Formula; Space group; System; Method; Remark; Calculated band gap [eV]; measured
Cd4Se3Te; P3m1; -1.2% biaxial strain in the (0001) plane; HSE06; -; 0.9; -
VSnS4; -; sheet, +0.75% biaxial strain in its plane; PBE; -; 0.0; -
C; R-3m; started as R-3m (form 1); LDA (VWN); -; 0.0; C (diamond): band gap = 5.5 eV (indirect, CVD diamond, EELS)
lead hafnium titanium oxide (Pb2HfTiO6); P4mm, #99; -; GW (G0W0 from PBE); doubtful: differences from other cells or methods may come from unequal k-meshes, smearings or other settings; 3.6; -
rubidium platinum palladium fluoride (Rb4PtPdF12); R-3m, #166; -; HSE06@PBE; -; 3.8; -
boron nitride; Fmm2, #42; -; LDA; -; 3.2; BN (hexagonal, P63/mmc): band gap = 6.4 eV (approximate)
strontium hafnium tin oxide (Sr2HfSnO6); Fm-3m, #225; -; GW (G0W0 from PBE); -; 5.7; -
tantalum niobium carbide (TaNb2C3); Amm2, #38; -; PBEsol; -; 0.0; -